DFT results

reaction Ir(EtCp)(chd)* → Ir(chd)* + (EtCp)* on Ir(111) precovered with 5.6 CO per nm², 1.61 nm² cell, chd: 1,3-cyclohexadiene / harmonic transition-state theory on r²SCAN+rVV10//rev-vdW-DF2 (remark: the same calculation in rev-vdW-DF2 missed its lab check on clean surfaces' barriers; DFT didn't follow the whole path; the saddle is mainly another motion than the bond's breaking; may be too fast, as any rise to the separated fragments isn't counted) / log10(kf/s⁻¹) at 200 °C 8.0 / log10(kf/s⁻¹) at 300 °C 8.4 / log10(kf/s⁻¹) at 400 °C 8.7
HCOOH* → COOH* + H*, Rh(111), 2.5 Me-amd nm⁻² precoverage, 1.57 nm² cell, Me-amd: N,N'-dimethylacetamidinate / harmonic transition-state theory on rev-vdW-DF2 (remark: this method missed its lab check on clean surfaces' barriers; the barrier may be too high, as the path starts above the reactants' lowest state) / log10(kf/s⁻¹) at 200 °C 7.5 / log10(kf/s⁻¹) at 300 °C 8.2 / log10(kf/s⁻¹) at 400 °C 8.6 / 300 °C reverse rate constant per site at unit coverages, log10(k/s⁻¹) 3.1
reaction Ru(acac)2(CO)2* → Ru(CH3C(O)CC(CH3)O)(acac)(CO)2* + H* on Al-terminated RuAl(100) precovered with 4.3 C2H5 per nm², 1.61 nm² cell, acac: acetylacetonate / harmonic transition-state theory on rev-vdW-DF2 (remark: this method missed its lab check on clean surfaces' barriers; may be too fast, as any rise to the separated fragments isn't counted) / log10(kf/s⁻¹) at 200 °C 9.9 / log10(kf/s⁻¹) at 300 °C 10.5 / log10(kf/s⁻¹) at 400 °C 10.9
reaction MoO2(acac)2* → MoO2(acac)* + acac* on Mo(110) precovered with 14.3 Zn per nm², 1.75 nm² cell, acac: acetylacetonate / harmonic transition-state theory on RPBE//rev-vdW-DF2 (remark: DFT didn't follow the whole path; may be too fast, as any rise to the separated fragments isn't counted; the reactant is unbound in this method, so this means little) / log10(kf/s⁻¹) at 200 °C 0.9 / log10(kf/s⁻¹) at 300 °C 3.1 / log10(kf/s⁻¹) at 400 °C 4.7
the reaction Ru(cymene)(chd)* + O* → Ru(cymene)* + cyclo[CH(O)CH2CH2CHCHCH]* on Ru(10-15) precovered with 5.9 O per nm², 1.69 nm² cell, chd: 1,3-cyclohexadiene, cymene: p-cymene / harmonic transition-state theory on RPBE//rev-vdW-DF2 (remark: the layer rearranges into a higher form than its reference, and a lower one may exist; an adsorbate's ring lies on the surface, and has nearly left its metal; an adsorbed state may be short-lived; it may split as it lands; the barrier may be far too high, as the path may not begin at the reactant's lowest pose; the search may have missed a lower arrangement of the layer; a lower path, on which other bonds change too, may exist; an earlier saddle may be higher; may be too fast, as any rise to the separated fragments isn't counted) / log10 of the forward rate constant in s⁻¹ at 200 °C, per site at unit coverages 5.9 / log10 of the forward rate constant in s⁻¹ at 300 °C, per site at unit coverages 7.5 / log10 of the forward rate constant in s⁻¹ at 400 °C, per site at unit coverages 8.6
the reaction Hf(NH3)F* → HfF* + NH3* on Hf/N-terminated HfN(100) / harmonic transition-state theory on rev-vdW-DF2 (remark: this method missed its lab check on barriers) / log10(kf/s⁻¹) at 200 °C 3.9 / log10(kf/s⁻¹) at 300 °C 5.5 / log10(kf/s⁻¹) at 400 °C 6.6 / 300 °C reverse rate constant per site at unit coverages, log10(k/s⁻¹) 5.8
the reaction Al(C2H5)3I* + ZrI3* → Al(C2H5)2I* + Zr(C2H5)I3* on Al-terminated D023-ZrAl3(110) / harmonic transition-state theory on optB88-vdW//rev-vdW-DF2 (remark: the same calculation in rev-vdW-DF2 missed its lab check on barriers; a reactant or product has no intact minimum) / log10 of the forward rate constant in s⁻¹ at 200 °C, per site at unit coverages 5.6 / log10 of the forward rate constant in s⁻¹ at 300 °C, per site at unit coverages 6.6 / log10 of the forward rate constant in s⁻¹ at 400 °C, per site at unit coverages 7.3
SiH₃CH₃* dissociation to CH₃* and SiH₃* on the Si-terminated CoSi₂(111) surface at a precoverage of 5.4 Co nm⁻², 1.12 nm² cell / harmonic transition-state theory on RPBE//rev-vdW-DF2 (remark: an adsorbed state may be short-lived; it may split as it lands; only an estimate, as no saddle converged) / log10(kf/s⁻¹) at 200 °C 3.1 / log10(kf/s⁻¹) at 300 °C 4.6 / log10(kf/s⁻¹) at 400 °C 5.6
the reaction SiH2Cl2* → SiH2Cl* + Cl* on Si-terminated NiSi2(111) precovered with 15.6 Ni per nm², 1.15 nm² cell / harmonic transition-state theory on r²SCAN+rVV10//rev-vdW-DF2 (remark: the same calculation in rev-vdW-DF2 missed its lab check on clean surfaces' barriers; an adsorbed state may be short-lived; it may split as it lands) / log10(kf/s⁻¹) at 200 °C 10.7 / log10(kf/s⁻¹) at 300 °C 11.0 / log10(kf/s⁻¹) at 400 °C 11.2
CH₃C(ads) → CH₂C(ads) + H(ads) on Al-terminated NiAl(100) / harmonic transition-state theory on optB88-vdW//rev-vdW-DF2 (remark: the same calculation in rev-vdW-DF2 missed its lab check on barriers) / log10(kf/s⁻¹) at 200 °C 0.0 / log10(kf/s⁻¹) at 300 °C 2.1 / log10(kf/s⁻¹) at 400 °C 3.6 / 300 °C reverse rate constant per site at unit coverages, log10(k/s⁻¹) 2.0